a single Mo adatom on Cu(100) with Al in a quarter of its top layer | RPBE (remark: not checked against measurements; the added element's arrangement is assumed) | surface migration energy by the hopping mechanism, easiest direction 0.477 eV | E_exch, barrier for swapping with a top-layer atom 0.456 eV
one adsorbed Ir atom on a (0001)-oriented Ru substrate compressed by 3% along both in-plane directions | RPBE (remark: not checked against measurements) | surface migration energy by the hopping mechanism, easiest direction 0.370 eV